Simulation summary

transition-state theory on optB88-vdW//r²SCAN+rVV10 predicts that the reaction HfCl4 → HfCl3* + Cl* at a full inhibitor layer of (dimethylamino)trimethylsilane (bound by SiMe3(NMe2) → SiC3H9* + C2H6N*; 1.3 per nm²) on bare C54-TiSi2(001) (1.57 nm² cell, gas at 10 Pa) (remark: not checked against measurements; from a constrained structure, not a true saddle; the inhibitors move aside, over an unknown barrier; the slab has a lower form; the top may be a constrained point on the way into the layer; with estimated vibrations) has a log10(k/s⁻¹) from the adsorbed state at 250 °C of 10.3.